Calculated properties

With LC-ωPBE-D3(BJ)/SMD//B3LYP-D4, we obtain for the wet-etch step in which F⁻(aq) cleaves the Si-Si bond of SiH(GeH3)2-SiH3 (cluster model of SiGe) (3 further explicit waters, etchant at 1 mol/L, associative path) (remark: this method missed its lab check; no saddle was found, so a constrained structure stands in for it) a ΔG(separated reactants → TS2) for Si–Si bond cleavage at 25 °C of 124.3 kJ/mol.
With PBEsol at r2SCAN's lattice, we obtain for the H_i defect in quartz (SiO2) (P3_221) (charge -1, C1 symmetry, local vibrational mode: the 3rd highest of 3, in a phonon gap) (remark: its lab check passed, but had no case like this) a harmonic vibrational frequency of 962 cm⁻¹.
Calculations on interstitial H in alpha-quartz GeO2 (P3121) (in the lowest form on its migration path) with DFT (PBEsol) (remark: a rival form or path lies close; not checked against measurements) yield a relaxation volume at charge +1, Fermi level at the top of the valence band of -1.6 Å3 and an Ω_rel for q = +1 with EF at the conduction-band minimum of 3.4 Å3.
With DFT (r2SCAN), we obtain for a Zn atom (bonded to 4 O; 3.50 Å from the defect) at an O vacancy (charge 0; the missing O was bonded to 1 In and 2 Ga; nearest metals Ga at 1.2 Å, In at 1.9 Å, Ga at 2.1 Å, Ga at 3.3 Å and Zn at 3.4 Å) in amorphous In-Ga-Zn-O (In:Ga:Zn = 2:1:2) (remark: not checked against measurements; a learned potential made the glass; it may ionize in a larger cell; with the core hole its sign may differ) an initial-state ΔBE(Zn 1s) vs. the Zn mean in the defect-free film of 0.10 eV and an initial-state Zn 1s core-level shift (CLS) from the same atom's binding energy in the pristine structure of 0.23 eV.
Calculations on the gas-phase dissociative electron attachment e⁻ + Ta(CF3)Cl4 → TaCl4 + CF3⁻ with ωB97M-V//ωB97X-D3(BJ) (remark: not checked against measurements) yield a thermodynamic threshold energy at 0 K of 0.27 eV.
Calculations on an O atom (bonded to 3 In and 1 Zn; 3.08 Å from the defect) at an O vacancy holding one H (charge +1; as H on metal; the missing O was bonded to 3 In and 1 Zn; nearest metals In at 1.9 Å, In at 2.5 Å, Zn at 2.6 Å, In at 2.7 Å and In at 3.3 Å) in amorphous In-Ga-Zn oxide (In:Ga:Zn = 2:1:1) with HSE06 on r2SCAN geometries (remark: such values missed their lab check; a learned potential made the glass; includes a lasting rearrangement of the glass) yield a ¹⁷O quadrupolar coupling constant C_Q of 2.81 MHz.
Calculations on the reaction Ti(N(CH3)2)3(NH2)(Cp)* + H* → Ti(N(CH3)2)2(NH2)(Cp)* + HN(CH3)2* on N/Ti-terminated TiN(100) with r2SCAN+rVV10//rev-vdW-DF2 (remark: the same calculation in rev-vdW-DF2 missed its lab check; the saddle is only one stage's, and another may be higher; DFT didn't follow the whole path) yield an Ea relative to separately adsorbed reactants of 1.10 eV.
With DFT (r2SCAN), we obtain for scandium-doped tetragonal HfO2 (P42/nmc), 6.25% of cation sites, with O vacancies on 1.56% (compensating) plus 1.56% (uncompensated) of O sites (stress-free, one quasi-random Hf30Sc2O62 cell) (remark: not checked against measurements; the tetragonal cell is distorted, and is tetragonal only on average) a calculated E_gap (counting any defect levels) of 1.56 eV.
With hybrid DFT (HSE06), we obtain for V_Zn + H near the interface of an amorphous HfO2 film on amorphous InGaZn4O7 (2.2 Å into the amorphous InGaZn4O7 from interface 1) (remark: one site in one model; the defect moves or rebonds away from this site; includes a wider rearrangement of the stack; the passivant doesn't stay bonded at the defect; not checked against measurements) a binding energy Eb referenced to an isolated H atom, positive for a bound state, with the defect charge unchanged at +2 of 4.39 eV, a binding energy Eb referenced to an isolated H atom, positive for a bound state, with the defect charge unchanged at +1 of 4.32 eV, an Eb(H) at EF = EV of a-InGaZn4O7 (vs. free H atom, Eb > 0 means bound) of 5.36 eV and a dissociation energy for release of a free H atom, EF at midgap of a-InGaZn4O7 of 4.39 eV.
With r2SCAN+rVV10, we obtain for the etch step (*N)2(*NH)Si(OH) + HF(g) + HF(g) → (*N)2SiF(OH)···*NH2 + HF(g) (HF adding across the Si-N back bond (to *NH), with a second HF as the proton's relay) on β-Si3N4(0001) with 6.0 OH and 6.0 NH per nm² (1.50 nm² cell) (remark: the surface is metastable, as it has a lower form) a ΔZPE‡ (relative to the adsorbed state) of 0.04 eV, a ΔZPE (separated reactants → TS) of 0.20 eV, a zero-point vibrational energy (ZPVE) correction to the coadsorption energy of the two unreacted molecules of 0.16 eV and a zero-point energy correction to the reaction energy from separated reactants to separated products of 0.16 eV.
Calculations on the elementary step Mo(NH)(CO)2* → Mo(NH)(CO)* + CO* on the Mo/N termination of β-Mo2N(001) with optB88-vdW//rev-vdW-DF2 (remark: the same calculation in rev-vdW-DF2 missed its lab check) yield an intrinsic activation energy of the surface step, from the adsorbed reactant of 0.52 eV.
Calculations on a freestanding 10-cation-layer (-201) slab cleaved from bulk C2/m β-Ga2O3 (indexed on a 12.2 × 3.0 × 5.8 Å cell, bare) with one-shot HSE06 on r2SCAN+rVV10 orbitals and geometries (remark: not checked against measurements; the k-mesh can miss a band edge) yield an E_vac − E_CBM(bulk) averaged over both faces of 5.09 eV.
Calculations on the aqueous cleavage of the Si-Si bond of SiH2(OH)-SiH2CH3 (a cluster model of carbon-doped silicon) by water (3 further explicit waters, in pure water, direct path with no adduct) with DLPNO-CCSD(T)/CBS//B3LYP-D4 plus ωB97M-V/SMD solvation (remark: this method missed its lab check) yield a Gibbs free energy barrier at 25 °C (largest rise from the reactants or any preceding minimum) of 141.1 kJ/mol and a log10(k_Eyring/s⁻¹) per bond at 25 °C in pure water of -11.9.
Calculations on the conversion of *cyclo[C(CH2CH3)(O)CHCHCHCH] to *EtCp and *O on the (211) facet of Ir with harmonic transition-state theory on optB88-vdW//rev-vdW-DF2 (remark: the same calculation in rev-vdW-DF2 missed its lab check on barriers) yield a base-10 logarithm of the forward reaction rate constant in s⁻¹ at 200 °C of 1.6, a base-10 logarithm of the forward reaction rate constant in s⁻¹ at 300 °C of 3.6, a base-10 logarithm of the forward reaction rate constant in s⁻¹ at 400 °C of 5.0 and a log10 of the reverse reaction rate per site in s⁻¹ at unit coverages and 300 °C of -5.4.
With r2SCAN+rVV10, we obtain for the reaction O-H* + HfCp2Me2 → O-Hf(C5H5)2Me* + CH4 (HfCp2Me2 = bis(cyclopentadienyl)dimethylhafnium) on a-HfO2 slab with 6.7 surface OH per nm² (1.19 nm² cell) (remark: this method missed its lab check on barriers; one patch of a glass that a learned potential made) an activation energy Ea referenced to the adsorbed state of 0.78 eV and a transition-state energy relative to the separated reactants of -0.43 eV.
Calculations on the Ru_Co defect in hcp Co (P6_3/mmc) with DFT (PBEsol) yield a local moment of the impurity atom of 0.2 Bohr magnetons and a total magnetization change on defect formation of -2.4 Bohr magnetons.
Calculations on the gas-phase dissociation SnMeBr3⁺ → SnBr3⁺ + CH3 with ωB97M-V//ωB97X-D3(BJ) (remark: not checked against measurements) yield a fragmentation energy at 0 K of 1.21 eV.
With DD-r2SCAN, we obtain for the Sc_Si defect in Si-I (net spin 1 μB at charge 0 and 0 μB at charge -1) (remark: from an extrapolated curve; such barriers missed their lab check, and real ones can be far lower) a hole capture barrier Eb (classical, CCD, initial charge state q = -1) of 0.03 eV and a ΔEb for h⁺ capture (Marcus), initial charge state -1 of 0.02 eV.
With PBE0-D3(BJ)/SMD//B3LYP-D4 with 12 explicit outer waters, we obtain for [CoF3(H2O)3]⁻ + F⁻ = [CoF4(H2O)2]²⁻ + H2O (aqueous) (remark: the same calculation in ωB97M-V/SMD missed its lab check; the method's mean absolute error on like measurements is 2.2 log units) a binding constant expressed as log10 K at 25 °C of -7.2.
Calculations on phosphorus substituted for silicon at the coherent interface between C54-phase TiSi2(001) and oxygen-terminated alpha-quartz SiO2(0001) (substituting for Si 1.3 Å from the interface plane, one solute atom per 0.59 nm², matched at 1:1 surface cells, rotated by 0.1°, SiO2 strained by -2.9% and -3.4%, with a the shortest axis and c the longest) with DFT (r2SCAN) (remark: not checked against measurements; an idealized interface, with no sites tried inside the SiO2) yield an E_seg vs. substitutional solute in bulk TiSi2 (E_seg < 0: segregation favored) of 0.04 eV.
Calculations on a free-standing (0001) film of 6 cation layers cut from wurtzite (P63mc) AlN (2×2 cell, with 3 × (OH⁻ added on the positive face and H⁺ added on the negative face) per 33 Å² cell) with HSE06 on r2SCAN+rVV10 geometries (remark: not checked against measurements; sensitive to the arrangement of H; the k-mesh can miss a band edge) yield an IP of the P+ surface of 5.93 eV, an IP (P⁻ surface) of 4.32 eV, a P+ surface electron affinity of 2.40 eV, an electron affinity (EA) on the face with negative polarisation charge of 0.80 eV and a calculated E_gap (counting any surface states) of 3.52 eV.
With ωB97M-V//ωB97X-D3(BJ), we obtain for dissociative ionization of gas-phase MoO2Cl2(OH2) by electron impact to give MoO2Cl(OH2)⁺ + Cl + 2e⁻ (remark: not checked against measurements) a thermodynamic threshold energy at 0 K of 11.30 eV.
With LAK on r2SCAN geometries, we obtain for a Ga atom (bonded to 4 O; 3.81 Å from the defect) at interstitial H (charge -1; as H on metal; nearest metals In at 1.8 Å, In at 2.6 Å, In at 3.2 Å, In at 3.4 Å and Ga at 3.4 Å) in amorphous In-Ga-Zn-O (In:Ga:Zn = 1:2:1) (remark: such values missed their lab check; a learned potential made the glass; usually not the lowest form at this charge) a ⁷¹Ga quadrupolar coupling constant C_Q of 12.2 MHz.
With DFT (r2SCAN), we obtain for Be migration by the interstitial mechanism in HfZrO4 (Pc) (an ordered alloy, path: the lowest for long-range travel along one line, charge +2) (remark: not checked against measurements) an activation barrier for hopping of 0.96 eV.